First-principles data

r²SCAN on r²SCAN+rVV10 geometries run on α-cristobalite SiO2(101) with 4.9 Q³ silanols/nm², surface O atom (bonded to H and Si, and to La of the adsorbate; donating an H bond to O; 0.4 Å below the adsorbate-free surface's top heavy atom) beside the adsorbed product of the step La-O-H* + HfCl4 → La-O-HfCl3* + HCl (earlier: LaCp3 binds at O-H and loses Cp as CpH, then H2O replaces the grafted group's Cp with OH, releasing CpH (twice)), θ = 0.61 nm⁻² (remark: the product may have lower forms) finished: O Bader charge (ground state) = -1.54 e, net Bader charge of the core-ionized oxygen atom, core-hole charge included = -0.90 e
RPBE//rev-vdW-DF2 run on CHCHO/Cu(111) adsorption system (remark: the same calculation in rev-vdW-DF2 missed its lab check) finished: formation energy referenced to gas-phase CH4, H2O and H2 = 4.10 eV
RPBE//rev-vdW-DF2 run on H abstraction from Si2H6* forming SiH3SiH2* and H* on Ir(111) functionalized with 3.1 acac per nm², 1.61 nm² cell, acac: acetylacetonate (remark: not checked against measurements; it may split as it lands; the layer rearranges into a lower form than its reference; the layer rearranges into a higher form than its reference, and a lower one may exist; the layer has a lower arrangement that the search missed; the search may have missed a lower arrangement of the layer) finished: ΔEr (each adsorbed species calculated separately) = 0.01 eV
r²SCAN + harmonic transition-state theory run on nickel silicide (Ni3Si) in #221, interstitial hydrogen (H_i) diffusion, tunneling neglected (remark: not checked against measurements) finished: common logarithm of the diffusion constant in m² s⁻¹ at 100 °C = -23.9, common logarithm of the diffusion constant in m² s⁻¹ at 400 °C = -15.5, common logarithm of the diffusion constant in m² s⁻¹ at 800 °C = -11.7, activation energy for diffusion from the Arrhenius slope at 400 °C = 1.40 eV, log10 D0 (D0 in m²/s, T = 400 °C) = -5.1
rev-vdW-DF2 run on CH3N(CH2)CHC(CH2)O(ads) → CH3NCHC(CH2)O(ads) + CH2(ads) on δ-Ni2Si(100) with Ni termination, axes b < a < c (remark: this method missed its lab check) finished: forward activation barrier from the adsorbed reactant = 1.10 eV
transition-state theory on r²SCAN+rVV10 run on amorphous Ta2O5 with 4.7 OH per 100 Å² of surface, trimethoxy(propyl)silane adsorbed, A = 1.27 nm² per cell (remark: not checked against measurements; one patch of a glass that a learned potential made; the slab has a lower form) finished: activation energy of non-dissociative desorption at 250 °C (Arrhenius) = 1.50 eV, log10 of the attempt frequency for molecular desorption in s⁻¹ at 250 °C = 21.6, log10 k_des (k_des in s⁻¹) for desorption of the intact molecule at 150 °C = 3.7, log10 k_des (k_des in s⁻¹) for desorption of the intact molecule at 250 °C = 7.1, log10 k_des (k_des in s⁻¹) for desorption of the intact molecule at 350 °C = 9.4, log10 k_des (k_des in s⁻¹) for desorption of the intact molecule at 450 °C = 11.1
HSE06-D3(BJ)//r²SCAN+rVV10 run on amorphous Al2O3 with 7.2 OH per 100 Å² of surface, reaction O-H* + AlMe3 → O-AlMe2* + CH4 (AlMe3 = trimethylaluminium) at a full inhibitor layer of bis(dimethylamino)dimethylsilane (bound by SiMe2(NMe2)2 + H* → SiC4H12N* + C2H7N; 1.8 per nm²), A = 1.11 nm² per cell (remark: not checked against measurements; one patch of a glass that a learned potential made; the slab has a lower form) finished: apparent activation energy relative to the separated reactants = -0.56 eV, activation barrier from the adsorbed state = 1.13 eV, ΔETS, inhibited minus uninhibited surface, each at its best site = 0.89 eV, final-state energy with products adsorbed, relative to reactants at infinite separation = -2.52 eV, ΔE, separated reactants → separated products = -2.33 eV
RPBE on rescaled r²SCAN geometries run on Ta in #229, free-standing (111) slab, 1.81 nm thick,, at 300 K, for charge transport in the [1-21] direction in a slab of 19 atomic planes (remark: not checked against measurements; functionals differ widely on its moments) finished: ballistic conductance per unit width = 16.9 G₀/nm, Sharvin conductance per unit cross section GSh/A = 0.716 ×10¹⁵ S/m², ballistic conductance per unit area relative to bulk = 0.421, σ/σ_bulk (same constant τ) = 0.179